Computed values

## the reaction SiClF* → SiCl* + F* on Si-terminated IrSi(011) (axes b < a < c)
harmonic transition-state theory on RPBE//rev-vdW-DF2 results
log10 k<sub>fwd</sub> (s⁻¹) at 200 °C: 8.4
log10 k<sub>fwd</sub> (s⁻¹) at 300 °C: 9.2
log10 k<sub>fwd</sub> (s⁻¹) at 400 °C: 9.7
base-10 logarithm of the per-site reverse rate constant in s⁻¹ at 300 °C and unit coverages: 7.9

## the gas-phase protolysis Al(CH3)3 + HCOOH → Al(HCOO)(CH3)2 + CH4
CCSD(T)//ωB97X-D3(BJ) results
enthalpy change from reactants to products at 298 K: -217.0 kJ/mol

## Ni2Si in Pnma, interstitial Ni
RPBE + transition-state theory with r2SCAN vibrations results
remark: the same calculation in r2SCAN missed its lab check on diffusion in compounds
log10 D<sub>d</sub> ∥ a (defect diffusivity in cm²/s, T = 300 °C): -4.9

## tetragonal iridium oxide IrO<sub>2</sub> in P4<sub>2</sub>/mnm, interstitial fluorine diffusion, least favorable direction for diffusion, contained in the (001) plane
PBEsol + harmonic transition-state theory on rescaled r2SCAN geometries and vibrations results
remark: not checked against measurements; most of the impurity would be trapped at vacancies, so a measured diffusivity would be lower
log10 of the diffusion coefficient in m²/s at 100 °C: -35.6
log10 of the diffusion coefficient in m²/s at 400 °C: -22.5
log10 of the diffusion coefficient in m²/s at 800 °C: -16.4
Arrhenius activation energy E<sub>a</sub> of diffusion at 400 °C: 2.19 eV
log₁₀[D₀/(m² s⁻¹)] at 400 °C: -6.1

## ZrO<sub>2</sub> (polar orthorhombic, No. 29) doped with Lu and Ta on 6.25% and 6.25% of the cation sites respectively, no applied stress, Zr<sub>28</sub>Lu<sub>2</sub>Ta<sub>2</sub>O<sub>64</sub> quasirandom supercell (one configuration), homogeneous reversal via polar-spacer layer interchange
r²SCAN results
remark: the same calculation in r2SCAN+rVV10 missed its lab check; another path to the same state is lower; real films switch at far lower fields
ideal coercive field from the steepest point of the switching energy profile, forward: 11.2 MV/cm
intrinsic coercive field from max. dE/dP along the path, backward switching: 11.6 MV/cm

## Si(100)-(2×1) with 0.5 ML OH and 0.5 ML H (one of each on every dimer, OH all on one side of the row), band of the rock of CH2 bonded to C and N (mixed with the rock of CH3 bonded to C; rock of CH3 bonded to N; the higher in wavenumber of 2 such; one mode per cell) at the reacting site after the step O-H* + Hf(NEtMe)4 → O-Hf(NEtMe)3* + HNEtMe, slab model with a cell area of 1.2 nm²
r2SCAN+rVV10 results
remark: not checked against measurements; this method's intensities are noisy on Si and Ge, and weak ones by twofold or more; the product may have lower forms
infrared intensity I<sub>⊥</sub> (per cell, field perpendicular to the surface plane): 2.6 km/mol

## an isolated pair of neutral He and Br atoms, lowest electronic state found, relative to the separate atoms
scalar-relativistic r2SCAN results
remark: not checked against measurements
interaction energy at a separation of 2.2 Å: 0.248 eV
interaction energy at a separation of 2.4 Å: 0.116 eV
interaction energy at a separation of 2.6 Å: 0.052 eV
interaction energy at a separation of 2.8 Å: 0.023 eV

## gaseous SiMe2I, name: iododimethylsilicon
ωB97M-V without VV10//ωB97X-D3(BJ) results
magnitude of the dipole moment: 2.21 D

## defect complex of Ti_In and H near the interface of amorphous HfO<sub>2</sub> on amorphous In<sub>2</sub>O<sub>3</sub>, 3.0 Å deep in a-In<sub>2</sub>O<sub>3</sub>, measured from interface 1
HSE06 results
remark: one site in one model
M<sub>tot</sub> (spin) for charge state +2: 0.00 μ_B

## layered hexagonal AlN alloyed with Dy (8.33% of the cation sublattice), flat layers imposed, zero stress, one Al<sub>44</sub>Dy<sub>4</sub>N<sub>48</sub> special quasirandom structure (SQS)
HSE06 on r2SCAN+rVV10 geometries results
remark: this method missed its lab check; 4f levels left out
computed band gap (counting any defect levels): 4.02 eV

## a shorted capacitor of wurtzite Al0.67Sc0.33N (0001) between Pt(111) electrodes, 8 cation planes thick, ordered alloy with zigzag chains of the rarer cation, fcc Pt strained to fit the film, single domain, with 1 N added for each outermost cation at its top interface, polarized toward the top interface, planes counted from the interface that the polarization points away from
r2SCAN+rVV10 results
remark: not checked against measurements
g(E<sub>F</sub>) for cation layer 1: 0.020 per eV per cation
g(E<sub>F</sub>) for cation layer 2: 0.0030 per eV per cation
g(E<sub>F</sub>) for cation layer 3: 0.00035 per eV per cation
g(E<sub>F</sub>) for cation layer 4: 6.8e-05 per eV per cation
g(E<sub>F</sub>) for cation layer 5: 3.4e-05 per eV per cation
g(E<sub>F</sub>) for cation layer 6: 0.00021 per eV per cation

## gaseous CHBr2⁺, singlet, cation of: dibromomethyl radical
ωB97X-D3(BJ) results
Hirshfeld charge of the carbon atom: 0.11 e
Hirshfeld charge of the hydrogen atom: 0.14 e
Hirshfeld atomic charge of each Br: 0.38 e

## titanium at a Σ5 coincidence-site-lattice symmetric tilt boundary in fcc Cu, (310) plane and [001] tilt axis, on Cu sites, solute coverage 1.24 atoms/nm²
PBEsol results
μ(Ti solute): 0.00 μ_B

## SiO<sub>2</sub>/Si(001) (model 3), Si atom (bonded to 1 F at 1.58 Å and 3 O at 1.60 to 1.62 Å; bonded to the added F; 3.6 Å into the amorphous SiO2 from the interface) at a Si dangling bond (backed by three O) with added F (charge 0; 3.9 Å into the amorphous SiO2 from the interface) in a stack
HSE06 ΔSCF results
remark: atoms' shifts narrowly missed their lab check; one small model of the interface; the frozen core made Si's shifts 12% too large in test molecules
Si 2p CLS vs. the same atom with the defect absent: 0.90 eV

## CH<sub>3</sub>CH<sub>2</sub>CHC_ad → CH<sub>3</sub>CHCHC_ad + H_ad on TiSi<sub>2</sub>(021) (C49 phase, Si termination, axes b > c > a)
optB88-vdW//rev-vdW-DF2 results
remark: not checked against measurements
ΔE<sub>rxn</sub> (species adsorbed separately): -0.19 eV

## C40 NbSi<sub>2</sub> in P6<sub>2</sub>22
RPBE results
remark: not checked against measurements
A<sub>FS</sub> (sum of spin-up and spin-down): 15.2 Å⁻²
average carrier speed at the Fermi level: 4.43 ×10⁵ m/s
density of states at the Fermi level: 0.378 states/(eV atom)